Simulation summary

Within HSE06-D3(BJ)//r2SCAN+rVV10 with a ωB97M-V cluster correction, the etch step (*Ge)2(*GeH)Ge(OH) + HF(g) → (*Ge)2GeF(OH) + *GeH2 (HF breaking the Ge-Ge dimer bond) on (2×1)-reconstructed Ge(100) surface with each dimer atom capped by a single H (1.28 nm² cell) (remark: not checked against measurements) is found to have an adsorption energy ΔE_ads of the unreacted species (more negative = more strongly bound) of -0.60 eV and a product energy minus the sum of the isolated reactant energies of -0.66 eV.